Relaxed structures from a DFT study of Ca on Ge's site in Ge4Se3S (P-1)

They can include metastable forms and reference structures, such as a clean host or a free molecule. Learned potentials proposed many of the starting structures, and made any amorphous part.

A periodic cell (CaGe31S8Se24), relaxed in r2SCAN+rVV10:
64
Lattice="-11.7588 0.0165 -0.0215 3.5389 -2.9523 -10.8487 -3.7098 -11.5476 0.0072" pbc="T T T"
Ca -11.469 -13.658 -9.92
Ge -5.86 -13.449 -9.504
Ge -1.078 -7.689 -9.496
Ge -7.005 -7.586 -9.542
Ge -3.401 -10.603 -9.418
Ge -9.334 -10.481 -9.436
Ge -4.553 -4.782 -9.376
Ge 1.27 -4.768 -9.436
Se -2.575 -13.823 -9.284
Se -0.041 -10.852 -9.261
Se -8.43 -13.801 -9.169
Se -5.935 -10.922 -9.223
Se -3.574 -8.068 -9.215
Se -9.473 -7.953 -9.212
Se -1.23 -5.154 -9.201
Se -7.076 -5.055 -9.127
S -2.946 -10.957 -7.064
S -8.878 -10.878 -7.048
Se -6.526 -7.984 -7.047
Se -0.652 -7.988 -6.999
S -4.102 -5.166 -7.02
S -10.03 -5.076 -7.046
Se -7.644 -2.177 -6.982
Se -1.745 -2.225 -7.014
Ge -2.89 -13.389 -6.821
Ge -12.304 -10.548 -6.827
Ge -6.49 -10.528 -6.748
Ge -4.013 -7.589 -6.728
Ge -9.912 -7.487 -6.705
Ge -1.714 -4.765 -6.718
Ge -8.87 -13.295 -6.646
Ge -7.651 -4.667 -6.595
Ge -8.935 -1.192 -4.298
Ge -10.19 -9.739 -4.167
Ge 0.444 -3.978 -4.18
Ge -3.159 -1.157 -4.151
Ge -4.362 -9.723 -4.111
Ge -7.896 -6.943 -4.124
Ge -2.033 -6.905 -4.144
Ge -5.459 -3.981 -4.129
Se -4.32 -12.281 -3.87
Se -10.161 -12.274 -3.826
S -7.819 -9.356 -3.755
S -1.965 -9.339 -3.807
Se -11.275 -6.491 -3.845
Se -5.39 -6.516 -3.796
S -8.933 -3.592 -3.829
S -3.081 -3.567 -3.795
Se -10.763 -9.342 -1.662
Se -11.854 -3.557 -1.678
Se -9.423 -0.686 -1.723
Se -4.847 -9.376 -1.599
Se -8.353 -6.443 -1.626
Se -2.452 -6.448 -1.633
Se -5.986 -3.59 -1.636
Se -3.55 -0.701 -1.629
Ge -13.234 -9.694 -1.53
Ge -0.172 -1.095 -1.454
Ge -7.377 -9.725 -1.362
Ge -8.503 -3.908 -1.434
Ge -2.624 -3.915 -1.413
Ge -10.845 -6.808 -1.327
Ge -4.934 -6.836 -1.267
Ge -6.057 -1.068 -1.311

A periodic cell (CaGe31S8Se24), relaxed in r2SCAN+rVV10:
64
Lattice="-11.7588 0.0165 -0.0215 3.5389 -2.9523 -10.8487 -3.7098 -11.5476 0.0072" pbc="T T T"
Ge -11.831 -13.329 -9.684
Ge -5.898 -13.424 -9.515
Ge -9.396 -10.515 -9.547
Ge -6.971 -7.642 -9.523
Ge 1.339 -4.743 -9.467
Ge -1.025 -7.69 -9.44
Ge -4.516 -4.813 -9.422
Se -8.394 -13.819 -9.256
Se -0.118 -10.87 -9.289
Ge -3.428 -10.623 -9.299
Se -9.469 -7.984 -9.252
Se -2.55 -13.763 -9.25
Se -5.992 -10.898 -9.199
Se -3.538 -8.067 -9.221
Se -7.035 -5.118 -9.193
Se -1.168 -5.132 -9.24
S -8.978 -10.897 -7.127
S -4.063 -5.176 -7.061
S -9.969 -5.052 -7.104
Se -7.647 -2.125 -7.139
S -3.102 -10.964 -6.952
Se -6.515 -7.981 -7.021
Se -0.589 -7.911 -6.955
Se -1.797 -2.234 -7.023
Ge -8.848 -13.304 -6.787
Ge -3.985 -7.596 -6.752
Ge -1.675 -4.777 -6.752
Ge -3.01 -13.333 -6.706
Ge -6.544 -10.514 -6.734
Ge -9.89 -7.458 -6.738
Ge -7.616 -4.671 -6.72
Ca -12.092 -10.736 -6.381
Ge -4.301 -9.83 -4.284
Ge -1.949 -6.98 -4.285
Ge -5.442 -3.979 -4.158
Ge -3.129 -1.201 -4.176
Ge -7.891 -6.884 -4.138
Ge 0.409 -3.96 -4.135
Ge -10.202 -9.639 -4.024
Ge -9.065 -1.166 -4.027
S -1.893 -9.429 -3.897
Se -11.224 -6.487 -3.854
Se -4.313 -12.345 -3.841
Se -10.228 -12.223 -3.828
S -7.864 -9.308 -3.78
Se -5.386 -6.502 -3.832
S -3.062 -3.599 -3.805
S -8.958 -3.523 -3.797
Se -4.832 -9.403 -1.741
Se -2.423 -6.513 -1.726
Se -11.856 -3.584 -1.653
Se -5.969 -3.572 -1.661
Se -3.552 -0.692 -1.668
Se -10.771 -9.308 -1.607
Se -8.333 -6.42 -1.627
Se -9.465 -0.671 -1.605
Ge -13.312 -9.657 -1.504
Ge -7.333 -9.712 -1.392
Ge -2.606 -3.994 -1.424
Ge -8.473 -3.907 -1.4
Ge -4.898 -6.891 -1.313
Ge -10.839 -6.759 -1.325
Ge -6.039 -1.063 -1.317
Ge -0.228 -1.073 -1.312

A periodic cell (CaGe31S8Se24, charge +2), relaxed in r2SCAN+rVV10 with forces of up to 0.11 eV/Å left:
64
Lattice="-11.7588 0.0165 -0.0215 3.5389 -2.9523 -10.8487 -3.7098 -11.5476 0.0072" pbc="T T T"
Ge -11.781 -13.449 -9.65
Ge -1.329 -7.696 -9.65
Ge -7.125 -7.633 -9.66
Ge -9.379 -10.533 -9.648
Ge -5.76 -13.415 -9.488
Ge -4.479 -4.767 -9.498
Ge -3.431 -10.391 -9.404
Se -3.871 -7.879 -9.367
Ge 1.392 -4.846 -9.372
Se -8.282 -13.765 -9.281
Se -0.04 -10.992 -9.326
Se -9.668 -7.992 -9.274
Se -7.022 -5.121 -9.296
Se -1.121 -5.232 -9.092
Se -2.493 -13.839 -9.024
Se -5.877 -10.909 -9.049
S -8.916 -10.94 -7.186
Se -1.289 -8.415 -7.079
Se -6.801 -7.928 -7.082
S -4.141 -5.067 -7.092
Se -7.515 -2.22 -7.138
S -2.665 -10.205 -7.033
S -9.767 -5.217 -7.032
Se -1.718 -2.315 -6.96
Ge -8.73 -13.353 -6.816
Ge -4.13 -7.471 -6.798
Ge -7.395 -4.755 -6.776
Ge -9.463 -7.58 -6.739
Ge -6.6 -10.446 -6.61
Ge -1.78 -4.842 -6.628
Ge 0.713 -2.11 -6.487
Ca -11.722 -10.932 -6.426
Ge -4.326 -9.731 -4.166
Ge -11.25 -3.973 -4.215
Ge -3.104 -1.168 -4.169
Ge -7.916 -6.893 -4.095
Ge -2.083 -6.944 -4.137
Ge -5.466 -3.962 -4.143
Ge -10.223 -9.648 -3.988
Se -11.31 -6.495 -3.957
Ge -9.012 -1.154 -4.026
Se -4.267 -12.277 -3.912
Se -10.175 -12.244 -3.82
S -1.933 -9.362 -3.77
S -7.877 -9.311 -3.765
Se -5.431 -6.5 -3.802
S -3.07 -3.59 -3.826
S -8.911 -3.537 -3.805
Se -11.874 -3.568 -1.774
Se -4.856 -9.406 -1.662
Se -10.757 -9.306 -1.584
Se -2.478 -6.461 -1.642
Se -8.39 -6.433 -1.646
Se -5.964 -3.56 -1.645
Se -9.427 -0.674 -1.613
Se -3.502 -0.697 -1.645
Ge -2.636 -3.921 -1.462
Ge -13.297 -9.667 -1.42
Ge -7.358 -9.724 -1.379
Ge -10.899 -6.757 -1.407
Ge -8.486 -3.9 -1.402
Ge -0.194 -1.063 -1.377
Ge -4.954 -6.891 -1.264
Ge -5.998 -1.045 -1.317

A periodic cell (CaGe31S8Se24), relaxed in r2SCAN+rVV10 with forces of up to 0.11 eV/Å left:
64
Lattice="-11.7588 0.0165 -0.0215 3.5389 -2.9523 -10.8487 -3.7098 -11.5476 0.0072" pbc="T T T"
Ge -5.935 -13.403 -9.567
Ge -1.111 -7.66 -9.56
Ge -11.723 -13.461 -9.485
Ge -3.494 -10.519 -9.526
Ge -6.978 -7.608 -9.55
Ge -4.577 -4.739 -9.463
Ge -9.28 -10.551 -9.44
Ge 1.358 -4.858 -9.429
Se -8.414 -13.755 -9.156
Se -2.481 -13.848 -9.249
Se -5.995 -10.881 -9.224
Se -0.059 -10.928 -9.235
Se -9.469 -8.019 -9.234
Se -3.606 -8.005 -9.243
Se -1.168 -5.152 -9.22
Se -7.083 -5.097 -9.152
S -3.013 -10.933 -7.148
S -9.995 -5.146 -7.06
S -4.081 -5.135 -7.072
S -8.875 -10.872 -7.05
Se -6.538 -7.956 -7.035
Se -0.662 -8.023 -7.029
Se -7.641 -2.174 -6.964
Se -1.725 -2.219 -7.045
Ge -2.97 -13.36 -6.841
Ge -0.622 -10.514 -6.837
Ge -6.483 -10.486 -6.717
Ge -9.89 -7.566 -6.719
Ge -4.023 -7.541 -6.726
Ge -1.706 -4.77 -6.727
Ge -8.823 -13.273 -6.63
Ge -7.626 -4.733 -6.63
Ca -12.942 -12.44 -4.419
Ge -11.315 -4.033 -4.155
Ge -4.327 -9.765 -4.077
Ge -10.137 -9.74 -4.139
Ge -1.993 -7.029 -4.149
Ge -7.924 -6.904 -4.115
Ge -5.473 -3.922 -4.118
Ge -3.117 -1.151 -4.127
Se -10.071 -12.234 -3.904
Se -5.412 -6.474 -3.858
S -8.983 -3.658 -3.885
Se -4.233 -12.289 -3.771
S -7.777 -9.319 -3.794
Se -11.274 -6.571 -3.83
S -3.08 -3.557 -3.806
S -1.933 -9.467 -3.717
Se -2.468 -6.468 -1.667
Se -6.012 -3.556 -1.653
Se -10.716 -9.394 -1.623
Se -4.863 -9.338 -1.618
Se -8.344 -6.456 -1.621
Se -11.847 -3.61 -1.646
Se -3.506 -0.692 -1.635
Ge -8.561 -3.887 -1.541
Se -9.393 -0.708 -1.533
Ge -7.376 -9.696 -1.424
Ge -4.965 -6.803 -1.368
Ge -2.605 -3.932 -1.439
Ge -6.043 -1.018 -1.423
Ge -13.223 -9.762 -1.312
Ge -10.831 -6.873 -1.317
Ge -0.103 -1.103 -1.236

A periodic cell (CaGe71S18Se54), relaxed in r2SCAN+rVV10:
144
Lattice="7.2487 8.5952 -10.8559 7.1351 8.7137 10.8612 10.3895 -8.62 10.8881" pbc="T T T"
S 5.492 6.397 -7.075
Ge 7.856 6.795 -6.734
Ge 7.548 4.631 -4.134
Ge 10.011 7.609 -4.134
Se 10.071 5.055 -3.859
S 12.393 7.989 -3.8
Se 4.69 2.182 -1.662
Se 10.573 2.173 -1.649
Se 7.108 5.078 -1.643
Se 12.986 5.083 -1.622
Se 9.486 7.948 -1.639
Se 11.912 10.858 -1.631
Ge 8.053 1.813 -1.454
Ge 2.165 1.86 -1.458
Ge 13.932 1.863 -1.414
Ge 4.592 4.712 -1.367
Ge 10.477 4.711 -1.354
Ge 6.961 7.609 -1.416
Ge 12.84 7.622 -1.427
Ge 11.777 13.402 -1.416
Ge 9.414 10.476 -1.316
Ge 6.034 1.087 1.337
Ge 11.895 1.067 1.344
Ge 17.763 1.128 1.263
Ge 15.641 12.635 1.345
Ge 8.462 3.913 1.444
Ge 10.869 6.819 1.354
Ge 16.775 6.817 1.446
Ge 13.306 9.679 1.436
Se 3.522 0.722 1.585
Se 9.385 0.687 1.608
Se 15.263 0.688 1.622
Se 5.921 3.615 1.649
Se 11.816 3.593 1.63
Se 17.684 3.614 1.607
Ge 14.395 3.853 1.561
Se 8.352 6.459 1.621
Se 10.773 9.358 1.631
Se 16.634 9.388 1.63
Se 13.136 12.227 1.619
Se 15.529 15.174 1.639
Se 14.261 6.418 1.655
S 4.114 -2.177 3.785
S 9.991 -2.218 3.79
Se 6.432 0.732 3.842
Se 12.274 0.687 3.846
Se 18.193 0.763 3.8
S 8.904 3.558 3.802
S 7.851 9.332 3.792
S 13.742 9.321 3.8
Se 10.175 12.261 3.844
Se 16.045 12.29 3.84
S 14.713 3.489 3.892
Se 11.274 6.479 3.851
Se 17.187 6.576 3.919
Ge 6.496 -1.814 4.115
Ge 12.369 -1.844 4.129
Ge 8.959 1.133 4.106
Ge 14.792 1.124 4.124
Ge 3.074 1.165 4.061
Ge 11.31 3.917 4.113
Ge 5.363 3.974 4.133
Ge 7.905 6.903 4.108
Ge 13.811 6.889 4.114
Ge 10.237 9.707 4.117
Ge 16.131 9.716 4.115
Ge 12.702 12.682 4.11
Ca 17.458 3.743 4.521
Ge 13.486 4.698 6.638
Ge 15.849 7.545 6.636
Ge 12.056 -3.974 6.732
Ge 6.181 -3.945 6.741
Ge 8.633 -1.005 6.732
Ge 14.487 -1.014 6.734
Ge 5.088 1.815 6.725
Ge 10.965 1.781 6.726
Ge 7.572 4.775 6.71
Ge 9.898 7.582 6.712
Ge 12.362 10.542 6.711
Ge 18.261 10.553 6.725
Ge 16.809 1.744 6.876
Ge 19.359 4.812 6.861
Se 14.583 -3.561 7.014
Se 8.702 -3.549 7.022
Se 7.615 2.226 6.999
Se 13.502 2.168 7.021
S 15.905 5.082 6.98
S 9.952 5.153 7.038
Se 12.421 7.993 6.989
Se 18.344 7.994 7.025
S 14.748 10.927 7.041
S 11.021 -0.635 7.066
S 16.893 -0.62 7.085
Se 19.363 2.218 7.055
S 21.695 5.161 7.084
S 20.636 10.938 7.07
Se 9.205 -6.429 9.213
Se 11.628 -3.526 9.224
Se 13.984 -0.672 9.235
Se 8.113 -0.648 9.223
Se 10.539 2.252 9.216
Se 7.041 5.133 9.2
Se 12.955 5.098 9.152
Se 9.454 8.033 9.205
Se 15.36 7.985 9.16
Se 21.222 8.032 9.242
Se 16.405 2.224 9.291
Se 18.804 5.125 9.279
Ge 11.455 -0.992 9.443
Ge 10.425 4.796 9.404
Ge 16.259 4.79 9.378
Ge 9.125 -3.9 9.546
Ge 8.026 1.886 9.505
Ge 13.869 1.855 9.536
Ge 12.858 7.624 9.478
Ge 6.949 7.674 9.491
Ge 18.718 7.685 9.541
Ge 12.911 -4.649 12.219
Ge 15.344 -1.774 12.226
Ge 14.265 4.019 12.201
Ge 20.164 3.985 12.238
Ge 11.904 1.128 12.282
Ge 17.809 1.071 12.317
Ge 10.808 6.891 12.273
Ge 16.688 6.863 12.282
Ge 22.584 6.868 12.301
Se 12.835 -2.1 12.487
Se 15.282 0.763 12.506
Se 17.655 3.615 12.497
Se 11.758 3.673 12.467
Se 14.166 6.548 12.482
Se 20.06 6.518 12.508
S 13.334 -5.03 14.632
Se 15.761 -2.105 14.729
S 12.363 0.807 14.652
Se 14.677 3.682 14.703
Ge 12.403 -1.612 14.985
Ge 14.739 1.14 14.987
Ge 11.314 4.111 14.962
Ge 17.199 4.077 14.984
Ge 14.402 -0.985 17.593
Ge 16.873 1.942 17.584
Se 16.929 -0.612 17.872
S 19.256 2.316 17.92

A periodic cell (CaGe31S8Se24), relaxed in HSE06:
64
Lattice="-11.7588 0.0165 -0.0215 3.5389 -2.9523 -10.8487 -3.7098 -11.5476 0.0072" pbc="T T T"
Ge -11.821 -13.327 -9.674
Ge -5.902 -13.413 -9.507
Ge -9.396 -10.516 -9.544
Ge -6.974 -7.63 -9.517
Ge 1.333 -4.739 -9.463
Ge -1.027 -7.677 -9.429
Ge -4.524 -4.804 -9.422
Se -8.395 -13.813 -9.254
Se -2.54 -13.76 -9.251
Se -0.116 -10.868 -9.298
Ge -3.435 -10.615 -9.291
Se -6.001 -10.885 -9.205
Se -3.535 -8.062 -9.211
Se -9.467 -7.983 -9.25
Se -7.042 -5.101 -9.202
Se -1.173 -5.119 -9.245
S -8.971 -10.901 -7.139
S -4.064 -5.175 -7.072
S -9.967 -5.061 -7.115
Se -7.648 -2.126 -7.147
S -3.11 -10.968 -6.954
Se -6.523 -7.978 -7.024
Se -1.812 -2.236 -7.025
Se -0.603 -7.902 -6.947
Ge -8.852 -13.298 -6.789
Ge -3.996 -7.586 -6.753
Ge -1.683 -4.775 -6.763
Ge -3.022 -13.325 -6.723
Ge -6.543 -10.512 -6.743
Ge -9.904 -7.461 -6.745
Ge -7.621 -4.674 -6.736
Ca -12.112 -10.716 -6.401
Ge -4.298 -9.827 -4.26
Ge -1.942 -6.98 -4.264
Ge -3.118 -1.205 -4.169
Ge -7.887 -6.887 -4.14
Ge -5.434 -3.981 -4.145
Ge 0.414 -3.963 -4.132
Ge -10.193 -9.653 -4.012
Ge -9.046 -1.178 -4.02
S -1.895 -9.422 -3.886
Se -11.214 -6.488 -3.852
Se -4.302 -12.343 -3.84
Se -10.212 -12.233 -3.824
S -7.866 -9.306 -3.776
Se -5.379 -6.506 -3.832
S -3.061 -3.596 -3.793
S -8.956 -3.526 -3.792
Se -4.832 -9.41 -1.735
Se -2.425 -6.516 -1.722
Se -11.852 -3.596 -1.658
Se -5.964 -3.581 -1.658
Se -3.547 -0.696 -1.666
Se -10.769 -9.324 -1.606
Se -8.341 -6.423 -1.64
Se -9.462 -0.674 -1.608
Ge -13.305 -9.668 -1.505
Ge -7.336 -9.718 -1.398
Ge -2.603 -3.997 -1.422
Ge -8.469 -3.909 -1.401
Ge -4.902 -6.893 -1.322
Ge -10.84 -6.774 -1.332
Ge -6.033 -1.07 -1.318
Ge -0.219 -1.085 -1.324

A periodic cell (CaGe31S8Se24, charge +2), relaxed in HSE06:
64
Lattice="-11.7588 0.0165 -0.0215 3.5389 -2.9523 -10.8487 -3.7098 -11.5476 0.0072" pbc="T T T"
Ge -11.777 -13.435 -9.645
Ge -9.382 -10.537 -9.64
Ge -1.334 -7.69 -9.633
Ge -7.128 -7.614 -9.648
Ge -5.763 -13.407 -9.477
Ge -4.489 -4.763 -9.504
Ge -3.431 -10.367 -9.393
Se -3.875 -7.868 -9.364
Ge 1.388 -4.838 -9.38
Se -8.284 -13.764 -9.281
Se -0.043 -10.978 -9.33
Se -9.661 -7.99 -9.284
Se -7.027 -5.101 -9.293
Se -1.129 -5.22 -9.101
Se -2.489 -13.838 -9.021
Se -5.878 -10.9 -9.047
S -8.918 -10.947 -7.195
Se -7.517 -2.221 -7.151
Se -1.316 -8.408 -7.079
Se -6.803 -7.917 -7.086
S -4.147 -5.072 -7.106
S -2.67 -10.188 -7.031
S -9.764 -5.219 -7.048
Se -1.738 -2.319 -6.957
Ge -8.738 -13.352 -6.816
Ge -9.459 -7.576 -6.755
Ge -4.14 -7.463 -6.799
Ge -7.403 -4.757 -6.779
Ge -6.612 -10.435 -6.623
Ge -1.79 -4.842 -6.648
Ge 0.696 -2.116 -6.498
Ca -11.73 -10.917 -6.443
Ge -4.314 -9.737 -4.153
Ge -11.246 -3.982 -4.204
Ge -3.098 -1.176 -4.16
Ge -2.072 -6.953 -4.127
Ge -7.905 -6.898 -4.098
Ge -5.455 -3.966 -4.13
Ge -10.203 -9.666 -3.964
Se -11.301 -6.495 -3.951
Ge -8.994 -1.163 -4.003
Se -4.259 -12.286 -3.913
Se -10.159 -12.257 -3.815
S -1.931 -9.359 -3.753
S -7.871 -9.31 -3.765
Se -5.417 -6.507 -3.812
S -3.066 -3.589 -3.82
S -8.909 -3.535 -3.798
Se -11.872 -3.577 -1.779
Se -4.854 -9.412 -1.662
Se -8.392 -6.432 -1.658
Se -10.758 -9.315 -1.576
Se -2.481 -6.467 -1.643
Se -5.965 -3.57 -1.64
Se -9.427 -0.677 -1.601
Se -3.501 -0.705 -1.645
Ge -2.634 -3.929 -1.467
Ge -13.294 -9.674 -1.415
Ge -7.356 -9.731 -1.388
Ge -10.896 -6.766 -1.414
Ge -8.488 -3.902 -1.4
Ge -0.189 -1.074 -1.39
Ge -4.955 -6.896 -1.286
Ge -5.994 -1.055 -1.313

A periodic cell (CaGe31S8Se24), relaxed in DD-RSH-CAM:
64
Lattice="-11.7588 0.0165 -0.0215 3.5389 -2.9523 -10.8487 -3.7098 -11.5476 0.0072" pbc="T T T"
Ge -11.824 -13.327 -9.688
Ge -5.902 -13.415 -9.516
Ge -9.394 -10.517 -9.55
Ge -6.975 -7.63 -9.528
Ge 1.336 -4.742 -9.467
Ge -1.029 -7.68 -9.441
Ge -4.52 -4.809 -9.426
Se -8.396 -13.815 -9.252
Se -0.119 -10.865 -9.299
Ge -3.432 -10.617 -9.294
Se -2.544 -13.759 -9.249
Se -6.001 -10.884 -9.204
Se -3.539 -8.062 -9.212
Se -9.471 -7.982 -9.249
Se -7.043 -5.1 -9.201
Se -1.175 -5.12 -9.246
Se -7.651 -2.122 -7.15
S -8.974 -10.9 -7.137
S -4.064 -5.174 -7.067
S -9.969 -5.061 -7.11
S -3.106 -10.962 -6.951
Se -6.526 -7.975 -7.024
Se -1.813 -2.234 -7.024
Se -0.609 -7.905 -6.948
Ge -8.852 -13.297 -6.778
Ge -1.682 -4.777 -6.753
Ge -3.021 -13.321 -6.711
Ge -6.545 -10.511 -6.733
Ge -3.996 -7.585 -6.744
Ge -9.905 -7.461 -6.733
Ge -7.622 -4.673 -6.725
Ca -12.11 -10.718 -6.398
Ge -4.295 -9.829 -4.273
Ge -1.941 -6.984 -4.279
Ge -7.887 -6.887 -4.15
Ge -5.434 -3.981 -4.155
Ge -3.119 -1.206 -4.181
Ge 0.414 -3.963 -4.141
Ge -10.192 -9.647 -4.015
Ge -9.052 -1.181 -4.024
S -1.892 -9.426 -3.893
Se -11.21 -6.491 -3.852
Se -4.3 -12.346 -3.839
Se -10.212 -12.233 -3.827
S -7.863 -9.306 -3.779
Se -5.375 -6.508 -3.833
S -3.06 -3.597 -3.797
S -8.955 -3.529 -3.796
Se -4.83 -9.411 -1.736
Se -2.422 -6.517 -1.724
Se -11.85 -3.597 -1.656
Se -5.964 -3.581 -1.658
Se -3.544 -0.696 -1.668
Se -10.769 -9.324 -1.601
Se -8.338 -6.423 -1.64
Se -9.459 -0.673 -1.604
Ge -13.308 -9.664 -1.503
Ge -7.337 -9.715 -1.391
Ge -2.605 -3.996 -1.418
Ge -8.472 -3.906 -1.397
Ge -4.901 -6.892 -1.31
Ge -10.839 -6.772 -1.321
Ge -6.032 -1.069 -1.31
Ge -0.219 -1.084 -1.312

A periodic cell (CaGe31S8Se24, charge +2), relaxed in DD-RSH-CAM:
64
Lattice="-11.7588 0.0165 -0.0215 3.5389 -2.9523 -10.8487 -3.7098 -11.5476 0.0072" pbc="T T T"
Ge -11.781 -13.436 -9.658
Ge -7.129 -7.615 -9.657
Ge -9.381 -10.536 -9.647
Ge -1.332 -7.689 -9.648
Ge -5.761 -13.408 -9.484
Ge -4.487 -4.766 -9.506
Ge -3.428 -10.372 -9.398
Se -3.877 -7.868 -9.367
Ge 1.39 -4.841 -9.383
Se -8.286 -13.764 -9.282
Se -0.046 -10.977 -9.333
Se -9.666 -7.989 -9.283
Se -7.029 -5.101 -9.295
Se -1.129 -5.219 -9.1
Se -2.492 -13.837 -9.021
Se -5.878 -10.899 -9.043
S -8.92 -10.947 -7.195
Se -7.521 -2.22 -7.155
Se -1.314 -8.41 -7.084
Se -6.802 -7.914 -7.085
S -4.15 -5.072 -7.102
S -2.667 -10.189 -7.03
S -9.766 -5.217 -7.043
Se -1.741 -2.314 -6.955
Ge -8.739 -13.351 -6.809
Ge -4.136 -7.464 -6.79
Ge -7.405 -4.757 -6.771
Ge -9.463 -7.576 -6.741
Ge -6.613 -10.435 -6.61
Ge -1.793 -4.838 -6.638
Ge 0.698 -2.102 -6.486
Ca -11.729 -10.917 -6.443
Ge -4.314 -9.737 -4.164
Ge -11.241 -3.984 -4.214
Ge -3.098 -1.177 -4.174
Ge -2.075 -6.954 -4.14
Ge -7.905 -6.901 -4.106
Ge -5.455 -3.966 -4.141
Ge -10.205 -9.66 -3.966
Se -11.301 -6.5 -3.955
Ge -8.998 -1.165 -4.006
Se -4.256 -12.288 -3.913
Se -10.157 -12.257 -3.818
S -1.93 -9.36 -3.757
S -7.87 -9.312 -3.768
Se -5.416 -6.51 -3.809
S -3.065 -3.591 -3.824
S -8.905 -3.539 -3.799
Se -11.872 -3.579 -1.781
Se -4.852 -9.414 -1.661
Se -8.392 -6.434 -1.658
Se -10.756 -9.317 -1.568
Se -2.48 -6.466 -1.645
Se -5.963 -3.57 -1.641
Se -9.423 -0.676 -1.596
Se -3.497 -0.705 -1.647
Ge -2.637 -3.925 -1.462
Ge -13.297 -9.67 -1.411
Ge -7.358 -9.729 -1.382
Ge -10.898 -6.765 -1.405
Ge -8.49 -3.901 -1.393
Ge -0.188 -1.073 -1.376
Ge -4.954 -6.896 -1.271
Ge -5.993 -1.053 -1.304
